trigonal Cd$_{2}$H$_{6}$Sr [P-31m]; PET-OMat-S+D3(BJ) (machine-learned potential); bulk modulus B 38 GPa
cubic AlIrTiZn [F-43m]; GGA-PBEsol; bulk modulus B 184 GPa
monoclinic ITeTl$_{3}$ [C2/m]; rVV10; bulk modulus B 21 GPa
tetragonal PdRuTi$_{4}$ [P4/mmm]; GGA-PBEsol; bulk modulus B 167 GPa